crystal & space group & case & method & remark & result & experiment \\
\hline
Cd$_{3}$S$_{2}$Se & C2 & - & PET-OMat-S+D3(BJ) (machine-learned potential) & - & volume 22.7 Å³/atom & - \\
ReWSe$_{2}$Te$_{2}$ & P3m1 & - & r2SCAN+rVV10 & - & density 9.382 g/cm³; mean distance to the nearest neighbour 2.590 Å; lattice constant a 3.446 Å; lattice constant c 13.48 Å; mean distance from the Re site to its 6 nearest neighbours 2.604 Å & - \\
Cd$_{3}$Zn$_{3}$SeTe$_{5}$ & P3m1 & +3% uniaxial deformation along [0001] & r2SCANh & - & calculated smallest direct gap 1.130 eV & - \\
rock-salt GaN & Fm-3m & +1% uniaxial strain along [001] & DFT (r2SCAN) & - & density 7.349 g/cm³; mean distance to the nearest neighbour 2.106 Å; shortest distance from N to its first shell of neighbours 2.106 Å; longest distance from N to its first shell of neighbours 2.133 Å; mean transverse strain -0.315 % & unstrained GaN (P63mc): density 6.1 g/cm³ (298 K) \\
PtNiSi & P3m1 & +3.6% uniaxial deformation along [1$\bar{1}$00] & hybrid DFT (HSE06) & - & density of states within about 0.2 eV of the Fermi level 0.307 states/eV per atom; energy relative to the unstrained cell 7.536 meV/atom; uniaxial stress, positive in tension 4.481 GPa & - \\
MgZn$_{2}$C$_{3}$N$_{6}$ & C2/m & - & DFT (PBEsol) & - & bulk modulus 115 GPa & - \\
Ir$_{2}$Cu$_{2}$Ag & C2/m & - & hybrid DFT (HSE06) & - & density of states within about 0.2 eV of the Fermi level 0.475 states/eV per atom & - \\
BiSb$_{3}$ & R$\bar{3}$m & - & SevenNet-l3i5 (machine-learned potential) & - & volume 33.4 Å³/atom & - \\
TaNbAs4 & Cm & +1.5% uniaxial strain along [001] & HISS+SOC & doubtful: so small a gap may close between the k-points & calculated band gap 0.06 eV & - \\
Rb$_{2}$KTeH & P4/mmm & +3% [100] uniaxial strain, lateral dimensions fixed & DFT (PBEsol) & - & lowest optical phonon at the zone centre (negative if imaginary) 31.77 cm⁻¹; mean electronic relative permittivity 3.995; long-wavelength refractive index (mean over directions) 1.999 & - \\
Zr$_{2}$AgSi & P4/mmm & - & r2SCAN+rVV10 & - & formation energy -0.33 eV/atom & - \\
Zn2Si2PAs3 & C2 & - & WC & - & calculated band gap 1.15 eV & - \\